First-principles data

crystal; space group; case; theory; remark; result
monoclinic Pd4Sr2As3; C2; neutral arsenic vacancy defect (Vac_As) (4-fold site), 36-atom cell, chemical potentials of the pure elements; DFT-PBEsol; -; ΔEf 2.93 eV
Ga4P3Sb; I-42m; (100) surface, 8.4 Å film; DFT-r2SCAN; doubtful: the cells may differ in a second way, such as a distortion that only some of them made, so their differences needn't come from the stated change; electron work function 4.81 eV
monoclinic ordered CuInS1.5Te0.5; C2; zinc-on-copper substitution (Zn_Cu), substituted fraction x = 1/8; DFT-HSE06; -; "calculated largest Eg near the Fermi energy 0.960 eV; calculated energy gap between occupied and unoccupied states 0.000 eV"
Cu2InAlTe4; I-42m; (100) surface, 12.2 Å film; optPBE-vdW; -; calculated electronic band gap 0.70 eV
Hf2ZrVMn2Si4; Cm; -; DFT-PBEsol; -; formation energy per atom -0.68 eV/atom
monoclinic Al2S3 (aluminum sulfide); C2/m; neutral aluminum vacancy defect (Vac_Al) (6-fold site), 60-atom supercell; r²SCAN+rVV10; -; "total magnetic moment per cell 2.993 Bohr magnetons; maximum spin magnetic moment on a single atom 0.335 Bohr magnetons"
2H-CuYO2; -; nickel-on-copper substitution (Ni_Cu), substituted fraction x = 1/8; PBEsol+DMFT; -; "largest lasting magnetic moment of any d shell in the paramagnetic regime 1.027 Bohr magnetons; largest instantaneous d-shell magnetic moment 1.158 Bohr magnetons"
tetragonal AlZn2BaGe; I4mm; -; BEEF-vdW; -; density of states within about 0.4 eV of the Fermi energy 0.331 states/eV per atom
CsCl-type AlOs; -; (110)-oriented surface, film thickness 12.7 Å; r²SCAN+rVV10; -; electron work function 5.01 eV
tetragonal IrNbTa2; P42/mmc; -; DFT-PBEsol; -; density of states within about 0.4 eV of the Fermi energy 0.638 states/eV per atom
orthorhombic Co4Ir2Fe; Amm2; -; DFT-r2SCAN; -; "density 13.19 g/cm³; average distance from each atom to its closest neighbor 2.505 Å; a-axis lattice constant 3.697 Å; length of lattice vector b 3.682 Å; unit-cell parameter c 25.01 Å; average nearest-neighbor distance around Ir (CN = 12) 2.628 Å"
tetragonal Zn2MgSe3; I-4m2; -; DFT (LDA); doubtful: it includes the strain energy of another functional's geometry; formation energy per atom -0.83 eV/atom
tetragonal W8Ti; I4/mmm; (110)-oriented surface, film thickness 13.4 Å; r²SCAN+rVV10; -; electron work function 4.98 eV
tetragonal In2CuAu6; P42/mnm; -; DFT-PBEsol; -; minimum optical phonon frequency ω_min at the Γ point (imaginary modes negative) 40.94 1/cm
RuNi5; Pmmn; (010) surface, 7.5 Å film; PBEsol+DMFT; -; "largest lasting magnetic moment of any d shell in the paramagnetic regime 0.413 Bohr magnetons; largest instantaneous d-shell magnetic moment 1.591 Bohr magnetons; quasi-particle mass in units of the bare band mass 1.990"
monoclinic MnCr5; C2/m; (110)-oriented surface, film thickness 10.6 Å; DFT-PBEsol; -; surface energy σ 3.81 J m-2
rhombohedral Ga4Pd2PtBa; R-3m; neutral palladium-on-gallium antisite (Pd_Ga) (4-fold site), 32-atom supercell; SG4; -; density of states within about 0.4 eV of the Fermi energy 0.397 states/eV per atom
cubic MnW2Ti; F-43m; (110)-oriented surface, film thickness 4.3 Å; DFT-r2SCAN; -; surface energy σ 2.91 J m-2
cubic Rh7Cr; Fm-3m; -; HISS; -; "density of states within about 0.4 eV of the Fermi energy 0.663 states/eV per atom; spin polarization P close to the Fermi level 7.27 %; maximum spin magnetic moment on a single atom 3.598 Bohr magnetons"
Heusler Ni2MgSb; -; -; TM; -; "density of states within about 0.2 eV of the Fermi energy 0.419 states/eV per atom; Fermi-surface average of vF 6.323 10⁵ m/s"
CuAgHgSiSe2Te2; Aem2; -; DFT (LDA); -; "onset energy of strong light absorption (abs. coeff. 10/μm) 1.319 eV; 589 nm reflectivity 34.85 %; real refractive index (589 nm) 3.243; extinction coefficient κ (λ = 589 nm) 1.381; real refractive index (193 nm) 1.652; extinction coefficient κ (λ = 193 nm) 2.108"
SrBiO2Br; P21/m; Sb substituting for Bi, 1 in 6; PET-OMat-S (machine-learned potential); -; substitutional energy -0.31 eV
tetragonal RuRb2Cl4Br2; I4/mmm; (100)-oriented surface, film thickness 14.2 Å; DFT-PBEsol; -; net magnetic moment μ 0.22 μB/atom
CdHg2Se3; Cmc21; -; Stillinger-Weber (force field); -; bulk modulus 52 GPa
tetragonal AgPt9Ta2; P4/mmm; neutral platinum vacancy defect (Vac_Pt) (site 3 of 4), 24-atom cell, chemical potentials of the pure elements; PET-MAD-S 1.6 (machine-learned potential); -; ΔEf 2.08 eV
orthorhombic PbBrI; Pnma; (100)-oriented surface, film thickness 8.7 Å; DFT-HSE06; -; CBM depth below vacuum 2.96 eV
C15 V2Ta; Fd-3m; scandium-on-vanadium substitution (Sc_V), substituted fraction x = 1/16; PET-OMAD-S (machine-learned potential); -; substitutional energy 1.71 eV
monoclinic ordered CaIrGa0.5Al0.5; C2/c; (001)-oriented surface, film thickness 4.2 Å; DFT-PBEsol; doubtful; density of states within about 0.2 eV of the Fermi energy 0.417 states/eV per atom
W4MoS6Te4; Cm; sheet, 1 layer; HSE06+D3(BJ); doubtful: it includes the strain energy of another functional's geometry; formation energy per atom -0.48 eV/atom
tetragonal Al3CuNi4; P4/mmm; (110)-oriented surface, film thickness 8.1 Å; DFT-r2SCAN; -; electron work function 4.77 eV
orthorhombic perovskite scandium chromite; -; (001)-oriented surface, film thickness 10.0 Å; HISS; not the ground state; E_vac − E_VBM 6.91 eV
monoclinic ordered Mg0.375Cd0.625Te; Pm; -; DSH; -; "calculated largest Eg near the Fermi energy 2.336 eV; calculated energy gap between occupied and unoccupied states 2.336 eV"